First-principles data

crystal; case; method; remark; quadrupole coupling C_Q of ¹⁷O [MHz]; field-gradient asymmetry η
low-density a-InGaZnO4 (ρ = 5.24 g/cm³); O atom (bonded to 2 Ga and 1 Zn at 1.84 to 2.04 Å), defect-free, melt-quenched sample 5; r2SCAN meta-GGA; "such values missed their lab check; a learned potential made the glass; the sign means little, as η is near 1"; 5.55; 0.90